r2SCAN+rVV10 predicts that Cu2 Mg1 Te2 (#166) has a formation energy of -0.31 eV per atom.
HSE gives calcium manganese oxide (#62) a narrowing of the HSE06 gap on aligning the spins of 0.36 eV and a HSE06 gap with parallel spins of 1.85 eV.